Ba2WInO6 in Fm-3m, No. 225, lanthanum substitutional on barium (LaBa), substituted fraction x = 1/8 | HSE06 hybrid DFT (remark: doubtful: the cells may be in different spin or electronic states, so their differences needn't come from the stated change) | electronic DOS in a window of about ±0.4 eV centered on the Fermi energy: 0.484 states/eV per atom
TaW3Se6Te2 in P3m1, No. 156, phosphorus substitutional on selenium (PSe) (site 6 of 6), substituted fraction x = 1/18 | r2SCAN+D3(BJ) | electronic DOS in a window of about ±0.4 eV centered on the Fermi energy: 0.305 states/eV per atom
Y4RuIr2 in R-3m, No. 166, neutral hydrogen in an interstitial position (H_i), supercell of 28 atoms | rev-vdW-DF2 | electronic DOS in a window of about ±0.4 eV centered on the Fermi energy: 0.494 states/eV per atom
SrPt3 in C2/m, Au substituting for Pt (site 2 of 3), 1 in 27 | r2SCAN+D3(BJ)-ATM | electronic DOS in a window of about ±0.4 eV centered on the Fermi energy: 0.537 states/eV per atom
In3GaSeS3 in Pm, neutral In vacancy (next to 1 In, 2 S and 1 Se), 32-atom cell, from the pure elements | MACE-MPA-0 (machine-learned potential) (remark: doubtful: it relaxed to a cell whose proportions differ from the given one's by over 8%) | E_form: 2.55 eV
Sc3Rh2Ag in P4/mmm, neutral Sc vacancy (13-fold site), 24-atom cell, from the pure elements | PET-OMAD-S (machine-learned potential) | E_form: 2.64 eV
Sn3S4Se2 in C2/m | rev-vdW-DF2 | V/N: 24.2 Å³/atom
KNaCd2Sb2 (11-20) surface in P-3m1, No. 164, 4.8 Å thick | HSE06 hybrid DFT | average nearest-neighbor distance: 3.035 Å | separation of the film's two opposite outermost atomic planes: 4.369 Å | minimum interatomic distance: 2.822 Å
CoNi3Cu2, (0001)-cut slab, ~12 Å thick, outermost Ni replaced by Pd | PBEsol+DMFT | computed energy gap: 0.00 eV
UReB4 in Cmmm, (010) surface, 4.6 Å film | PET-OMat-S (machine-learned potential) | γ_surf: 2.52 J m⁻²
YScIrZn, (110)-cut slab, ~10 Å thick, outermost Sc replaced by Lu | optB88-vdW | electronic DOS in a window of about ±0.2 eV centered on the Fermi energy: 0.748 states/eV per atom
Co3Cu3Al8 in P-1, No. 2, neutral copper-site vacancy (VCu) (10-fold site), relative to the pure elements, supercell of 28 atoms | MACE-MPA-0 (machine-learned potential) | E_form: 0.84 eV
LiAlSi2O6 in C222, No. 21, neutral oxygen-site vacancy (VO) (2-fold site), relative to the pure elements, supercell of 40 atoms | DFT (PBEsol) | E_form: 5.79 eV
ScInN2 in Pmc2_1, No. 26, neutral interstitial scandium (Sc_i), supercell of 32 atoms | r2SCAN+D3(BJ)-ATM | computed width of the largest electronic gap close to EF: 1.017 eV | computed HOMO-LUMO gap: 0.000 eV
CaFAt in P4/nmm, No. 129 | HSEsol | computed Eg (direct): 4.029 eV
Mg2Ag3PdAl4 in P1, No. 1 | DFT (PBEsol) | electronic DOS in a window of about ±0.4 eV centered on the Fermi energy: 0.282 states/eV per atom | enthalpy of mixing ΔH_mix from the C2/m end members MgAg2Al2 and MgPd2Al2: -9.363 meV/atom
Ag4Sn in I4/m | HSE06 hybrid DFT | electronic DOS in a window of about ±0.2 eV centered on the Fermi energy: 0.224 states/eV per atom
Heusler ScAu2Al (110) surface, 9.2 Å thick | MS-B86bl | work function φ: 3.96 eV
Ti6VCrMn8 in I4/mmm | DFT (PBEsol) | formation energy per atom: -0.27 eV per atom
Hf2Zr3N4 (10-10) surface in P-3m1, No. 164, 5.6 Å thick | DFT (PBEsol) | electronic DOS in a window of about ±0.2 eV centered on the Fermi energy: 0.802 states/eV per atom
Li2NiO6I in R3, No. 146, cobalt substitutional on nickel (CoNi), substituted fraction x = 1/4 | DFT (PBEsol) (remark: doubtful) | energy of substitution: -0.80 eV
Sc2Ni2Zn in Immm, (010) surface, 10.2 Å film | SevenNet-l3i5 (machine-learned potential) | γ_surf: 1.40 J m⁻²
Ti4VGe3 (101) surface in I4/mcm, No. 140, 11.1 Å thick | r2SCAN meta-GGA | γ_surf: 2.00 J m⁻²
SrY3Au4Al4 in Pm | r2SCAN meta-GGA | V/N: 21.5 Å³/atom
HfTiSnSe3S3 in Cm, No. 8 | GAM | computed energy gap: 0.37 eV
YScIn2N4 in C2/m, No. 12, hafnium substitutional on scandium (HfSc), substituted fraction x = 1/4 | HSE06 hybrid DFT | computed width of the largest electronic gap close to EF: 1.913 eV | computed HOMO-LUMO gap: 0.000 eV
HfZrO4 in I4_1/a, No. 88 | M06-SX | V/N: 11.2 Å³/atom
NaICl2 in P63/mmc, (10-10) surface, 11.4 Å film | DFT-LDA | E_vac − E_CBM: 4.89 eV
MoWS2Se2 in P2/m | r2SCAN+D3(BJ) | directionally averaged hole effective mass (harmonic mean): 0.807 m₀ | median optical transition energy: 4.197 eV | enthalpy of mixing ΔH_mix from the Pnnm end members WSSe and MoSSe: -2.254 meV/atom
Hf2Ta2GaSi in C2, No. 5 | DFT-LDA (remark: doubtful: it includes the strain energy of another functional's geometry) | enthalpy of mixing ΔH_mix from the Ima2 end members HfTaGa and HfTaSi: -1.613 meV/atom
Hf4Zr2CN5 in C2/m | PET-OMat-S (machine-learned potential) | V/N: 12.0 Å³/atom
Hf6TiN7 in R-3m, No. 166 | DFT-LDA | electronic DOS in a window of about ±0.4 eV centered on the Fermi energy: 0.323 states/eV per atom